Crystal, Space group, Case, Theory, Remark, Result
H-terminated InN(0001)-(2×2) with N adatoms, -, "reaction NH2(g) + H* → NH3(g) (abstraction by a radical) at a surface N adatom, 1.30 nm² cell", transition-state theory on RPBE//r2SCAN+rVV10, r2SCAN+rVV10 missed its lab check on barriers; the products lie above the transition state; the surface has already gained unpaired spins, "log10 of the rate constant of crossing the barrier in s⁻¹ (from the adsorbed state, 400 °C) 11.2; log10 of the rate constant of crossing the barrier in s⁻¹ (from the adsorbed state, 550 °C) 11.6; log10 of the rate constant of crossing the barrier in s⁻¹ (from the adsorbed state, 700 °C) 11.9"
amorphous SiO2 surface with a coverage of 4.1 OH/nm², -, "etch step (*O)3SiF + HCl(g) + H2O(g) → (*O)2SiClF + *OH + H2O(g) (HCl breaking the Si-O back bond, with H2O as the proton's relay), at the Si that starts bonded to F at 1.58, O at 1.60, O at 1.61 and O at 1.63 Å, whose 1.63 Å bond breaks, 1.45 nm² cell", HSE06-D3(BJ)//r2SCAN+rVV10 with a ωB97M-V cluster correction, "r2SCAN+rVV10 missed its lab check on barriers; a lower path may exist; one patch of a glass that a learned potential made; one site of one small amorphous model; the reference surface relaxed to a lower form; the surface is metastable, as it has a lower form", transition-state energy (relative to the separated reactants) 0.24 eV
Se vacancy with added F near the interface of h-BN on monolayer WSe2, -, 1.6 Å into the monolayer WSe2 from interface 1, r2SCAN+rVV10, one site in one model; includes a wider rearrangement of the stack; not checked against measurements, "passivation reaction energy (negative if exothermic) exchanging atoms with F2 molecules (Fermi level at mid-gap of monolayer WSe2) -3.50 eV; passivation reaction energy (negative if exothermic) from HF, releasing 1/2 H2 (Fermi level at mid-gap of monolayer WSe2) -0.68 eV"
the gas-phase protolysis Cu(iPr-amd) + (CH3)2NNH2 → Cu(CH3N(CH3)NH) + HiPr-amd, -, "HiPr-amd: N,N'-diisopropylacetamidine, iPr-amd: N,N'-diisopropylacetamidinate", PBE0-D3(BJ)//ωB97X-D3(BJ), the same calculation in ωB97M-V missed its lab check on activation energies; the saddle lies below the separated products, "activation enthalpy at 298 K (from separated reactants, singlet path) -95.3 kJ/mol"
the aqueous equilibrium [TaO(C2HO4)(C2O4)(H2O)2] ⇌ [Ta(C2O4)2(OH)2(H2O)]⁻ + H⁺, -, "ligand, in any protonation state: oxalate", ωB97M-V/C-PCM//B3LYP-D4 with no outer waters and a literature proton hydration energy, the same calculation in ωB97M-V/SMD missed its lab check, pKa at 25 °C -13.3
2H-WSe2 (P63/mmc) substitutionally doped with nitrogen to 3.2×10²⁰ cm⁻³ (1% of the selenium sites), -, "bulk layered crystal, periodic array of neutral dopants, at the undoped r2SCAN+rVV10 lattice, no spin-orbit coupling", r2SCAN on r2SCAN+rVV10 geometries, not checked against measurements, computed band gap of the undoped host 1.136 eV
the reaction N2H4* → 2 NH2* on Mo(110) precovered with 2.3 acac per nm², -, "1.75 nm² cell, acac: acetylacetonate", rev-vdW-DF2, this method missed its lab check on clean surfaces' barriers; the layer has a lower arrangement that the search missed, activation barrier from the adsorbed reactant 0.42 eV
Hf(NMe2)4 adsorbed on bare 4H-SiC(11-20), -, "coverage 0.93 per nm², intact", r2SCAN+rVV10, "partly dissociated, with a bond stretched by over 18%", deformation energy of the surface 1.19 eV; deformation energy of the adsorbate 3.77 eV; interaction energy of the deformed adsorbate and surface -10.49 eV; nonlocal dispersion term of the adsorption energy -1.19 eV
exit-channel complex of the gas-phase WO2Cl2 + SiCl3 → WO2Cl + SiCl4 abstraction, -, doublet, PW6B95-D3(BJ)//ωB97X-D3(BJ), not checked against measurements; strong spin-orbit coupling is left out, enthalpy at 298 K relative to the separated reactants -23.1 kJ/mol
zinc-blende GaAs, "F-43m, cubic", "Ta_{i}, charge +2, 3 unpaired electrons, no free-carrier scattering", HSE06 (partly with r2SCAN force constants) + T-matrix and Boltzmann transport, the same calculation in r2SCAN missed its lab check on dopants that give free carriers; the defect's scattering is probably a little low; leaves out scattering by the defect's spin or reorientation, threshold defect concentration (lowering the lattice thermal conductivity at 300 K by 10%) 7.1e+18 cm⁻³; threshold defect concentration (lowering the lattice thermal conductivity at 300 K by 50%) 9.4e+19 cm⁻³
the reaction Hf(NH)F2* → Hf(NH)F* + F* on Hf/N-terminated HfN(100), -, -, rev-vdW-DF2, -, Hf-F distance in the transition state (breaking bond) 3.57 Å; magnitude of the transition state's imaginary frequency (rigid slab) 95 cm-1; net Bader charge on the adsorbate in the transition state -1.33 e; zero-point correction to the forward barrier -0.02 eV
one Nb atom filling a single Si vacancy 5.1 Å beneath the Si/Ti-terminated (0001) facet of Ti5Si3, -, -, rev-vdW-DF2, -, height of Nb above the clean surface's top atoms -5.08 Å; displacement of Nb from the lattice site 0.20 Å; distance from Nb to the nearest Ti 2.61 Å; distance from Nb to the nearest Si 2.80 Å; Bader charge of Nb -0.95 e; largest displacement of a host atom 0.20 Å
monoclinic HfO2, "P2_1/c, monoclinic", "nearest-neighbor Ba_{Hf}–Nb_{Hf} pair, charge -2, spin 1/2, about C1 symmetry, nucleus: Ba with 7 O at 2.37 to 2.59 Å, part of the defect, 3.34 Å from the atom with the most spin", HSE06, -, net spin on the atom (in its Voronoi cell) 0.000 electrons
gas-phase reaction Ru(C2H5)Cp(CO)2 + Si(CH3)(OSiH3)3 → Ru(C2H5)(CH3)(CO)2 + Si(OSiH3)3(cyclo[CHCHCHCHCH]), -, second reactant: a molecular model of a methyl; surface modeled: a low-k organosilicate, PW6B95-D3(BJ)//ωB97X-D3(BJ), "not checked against measurements; another of the model's groups binds in the highest saddle, which may lie too low; part of the path wasn't followed, so the barrier may be higher", "activation enthalpy at 298 K (from separated reactants, singlet path) 252.5 kJ/mol"
amorphous In-Ga oxide (In:Ga = 3:1), -, "O atom (bonded to 1 In and 2 Ga; 3.18 Å from the defect) at an O vacancy (charge +2; the missing O was bonded to 2 In and 1 Ga; nearest metals Ga at 2.1 Å, In at 2.5 Å, In at 2.7 Å, In at 3.1 Å and In at 3.2 Å)", LAK on r2SCAN geometries, such values missed their lab check; a learned potential made the glass, quadrupole coupling C_Q of ¹⁷O 5.16 MHz
saddle point for the gas-phase SiH3OCH3 + H2 → SiH4 + CH3OH protonolysis reaction, -, singlet path, ωB97X-D3(BJ), -, H-O distance (forming bond) 1.11 Å; H-O Mayer bond order (forming bond) 0.54